r2SCAN run on LiCaLaIr3 (space group No. 160) finished: average volume per atom = 18 A^3/atom
r2SCAN run on Cu6TaVSe8 (space group No. 115) finished: average volume per atom = 22 A^3/atom
a learned potential, which relaxed it where DFT didn't run on Zr6PtCd (space group No. 200) finished: equilibrium volume predicted by a machine-learned interatomic potential = 20.64 A^3/atom, ΔE_f (MLIP-only relaxation) = -0.309 eV atom⁻¹, energy relative to competing phases after MLIP-only relaxation = 34 meV per atom
r2SCAN run on YAuSn (space group No. 186) finished: e-ph-limited resistivity at 300 K, minimised over current direction = 38.26 micro-ohm cm, ratio of the largest to the smallest principal resistivity = 3.23, electrical resistivity due to phonon scattering at 77 K, calculated with Ziman's formula and the r2SCAN functional = 9.95 micro-ohm cm, temperature coefficient of the phonon-limited resistivity at 300 K in r2SCAN = 0.347 % per K, electron transport lifetime τ_tr at 300 K (Drude model, r2SCAN) = 41.4 fs, r2SCAN plasma frequency = 1.54 eV
r²SCAN+rVV10 run on LuCuTe2 (space group No. 11) finished: computed E_g = 0.7 eV
a fit to the RPA's screening (on r²SCAN's bands) run on Ba2MgCdTe4 (space group Pmc21) finished: range-separation parameter = 1.13 Å⁻¹
r²SCAN+rVV10 run on NeCs2PdI6 (space group Fm-3m) finished: formation energy = -0.8 eV atom⁻¹
r2SCAN run on beta-lithium aluminide finished: formation energy = -0.2 eV atom⁻¹ [observed: formation enthalpy = -13 kcal/mol (298 K)]
r2SCAN run on ScGaO3 (space group No. 161) finished: modulus of elasticity in shear = 83 GPa, Young's modulus = 219 GPa
r²SCAN+rVV10 run on YAlBr6 (space group R3) finished: highest Γ-point phonon frequency without LO–TO splitting = 302 cm^-1, Raman shift of the strongest line from 120 to 400 cm⁻¹ = 168 cm^-1, Raman efficiency of the most intense line between 120 and 400 cm⁻¹ = 267.7 10⁻⁹ per cm and steradian, total Raman scattering efficiency in the 120–400 cm⁻¹ range (excluding LO modes) = 339.9 10⁻⁹ per cm and steradian, area of the dominant Raman band in the 120–400 cm⁻¹ window normalised to the whole-spectrum area = 62 %
r2SCAN run on Mg5Ga2Sn (space group No. 123) finished: formation energy = -0.1 eV atom⁻¹
r2SCAN run on AuScO2 (space group No. 166) (remark: without LO-TO splitting) finished: highest Γ-point phonon frequency = 667 cm^-1